Q: What does LAK on r²SCAN geometries give for an In atom (neighbours O at 2.11, 2.14, 2.20, 2.24 and 2.32 Å; H at 1.87 Å; nearest metal Ga at 3.02 Å; 1.87 Å from the defect) at an O vacancy with one H 2.5 Å away (charge 0; as H on metal; the missing O was bonded to 1 In and 3 Ga; the metals nearest to the vacant site are Ga at 1.8 Å, Ga at 2.0 Å, Ga at 2.3 Å, In at 2.6 Å and Ga at 3.2 Å) in amorphous In-Ga mixed oxide with a molar In-to-Ga ratio of 1:2 (remark: a learned potential made the glass; this form is never the stable one in HSE06)?
A: The spin-up minus spin-down s-electron count in the atomic PAW sphere is -0.002 electrons, the on-site p spin magnetisation within the PAW radius is -0.001 electrons and the d-projected spin population within the atomic PAW sphere is 0.002 electrons.

Q: What does LAK on r²SCAN geometries give for an In atom (neighbours O at 1.99, 2.15, 2.16 and 2.26 Å; H at 1.84 Å; nearest metal Ga at 3.01 Å; 1.84 Å from the defect) at an O vacancy holding one H (charge 0; as H on metal; the missing O was bonded to 2 In and 1 Zn; nearest metals In at 2.1 Å, Zn at 2.5 Å, In at 2.5 Å, Zn at 2.6 Å and Zn at 3.7 Å) in low-density non-crystalline InGaZnO₄ (mass density 4.75 g/cm³) (remark: a learned potential made the glass; this form is never the stable one in HSE06)?
A: The spin-up minus spin-down s-electron count in the atomic PAW sphere is 0.004 electrons, the on-site p spin magnetisation within the PAW radius is 0.004 electrons and the d-projected spin population within the atomic PAW sphere is 0.002 electrons.

Task: estimate the DFT (r2SCAN) result for an In atom (neighbours O at 2.11, 2.13, 2.18, 2.22, 2.27 and 2.36 Å; nearest metal In at 3.07 Å; 4.39 Å from the defect) at an O vacancy with one H 2.1 Å away (charge 0; as H on metal; the missing O was bonded to 2 In, 1 Ga and 1 Zn; the metals nearest to the vacant site are In at 1.7 Å, In at 1.8 Å, Ga at 2.5 Å, Zn at 2.6 Å and Zn at 3.2 Å) in amorphous In-Ga-Zn-O (In:Ga:Zn = 2:1:3) (remark: a learned potential made the glass; this form is never the stable one in HSE06).
Answer: spin-up minus spin-down s-electron count in the atomic PAW sphere -0.001 electrons, on-site p spin magnetisation within the PAW radius -0.001 electrons and d-projected spin population within the atomic PAW sphere 0.000 electrons

Task: estimate the HSE06 on r²SCAN geometries result for a Ga atom (neighbours O at 1.79, 1.88 and 1.90 Å; nearest metal Ga at 2.96 Å; 2.49 Å from the defect) with the most spin in its sphere at an O vacancy holding one H (charge 0; as H on metal; the missing O was bonded to 4 Ga; nearest metals Ga at 1.9 Å, Ga at 2.1 Å, Ga at 2.5 Å, Ga at 2.5 Å and Ga at 2.6 Å) in amorphous In-Ga mixed oxide with a molar In-to-Ga ratio of 1:5 (remark: a learned potential made the glass; it may ionize in a larger cell; this form is never the stable one in HSE06).
Answer: spin-up minus spin-down s-electron count in the atomic PAW sphere 0.133 electrons, on-site p spin magnetisation within the PAW radius 0.119 electrons and d-projected spin population within the atomic PAW sphere 0.012 electrons

Task: estimate the DFT (r2SCAN) result for a Ga atom (neighbours O at 1.79, 1.83, 1.86 and 2.02 Å; nearest metal Ga at 2.82 Å; 2.17 Å from the defect) at an O vacancy (charge +1; the missing O was bonded to 3 Ga; nearest metals Ga at 1.9 Å, Ga at 2.2 Å, Ga at 3.1 Å, Ga at 3.1 Å and Ga at 3.2 Å) in amorphous Ga₂O₃ (remark: a learned potential made the glass; this form is never the stable one in HSE06).
Answer: spin-up minus spin-down s-electron count in the atomic PAW sphere 0.005 electrons, on-site p spin magnetisation within the PAW radius 0.007 electrons and d-projected spin population within the atomic PAW sphere 0.002 electrons

Q: What does HSE06 on r²SCAN geometries give for an H atom (neighbours Zn at 1.69 Å (which has 3 O), Ga at 1.70 Å (3 O); nearest O at 2.59 and 2.82 Å) at an O vacancy holding one H (charge 0; as H on metal; the missing O was bonded to 2 Ga and 2 Zn; nearest metals Zn at 1.8 Å, Ga at 2.1 Å, Zn at 2.6 Å, Ga at 2.8 Å and Zn at 3.1 Å) in amorphous Ga-Zn mixed oxide with a molar Ga-to-Zn ratio of 1:1 (remark: a learned potential made the glass; it may ionize in a larger cell; this form is never the stable one in HSE06)?
A: The spin-up minus spin-down s-electron count in the atomic PAW sphere is 0.002 electrons.

Q: What does DFT (r2SCAN) give for a Ga atom (neighbours O at 1.84, 1.91, 1.91, 1.96 and 2.06 Å; nearest metal Zn at 2.82 Å; 4.31 Å from the defect) at an O vacancy holding one H (charge 0; as H on metal; the missing O was bonded to 2 Ga and 1 Zn; nearest metals Ga at 1.7 Å, Ga at 1.9 Å, Zn at 2.0 Å, Zn at 3.1 Å and Ga at 3.3 Å) in amorphous Ga-Zn mixed oxide with a molar Ga-to-Zn ratio of 2:1 (remark: a learned potential made the glass; it may ionize in a larger cell; this form is never the stable one in HSE06)?
A: The spin-up minus spin-down s-electron count in the atomic PAW sphere is 0.005 electrons, the on-site p spin magnetisation within the PAW radius is 0.003 electrons and the d-projected spin population within the atomic PAW sphere is 0.001 electrons.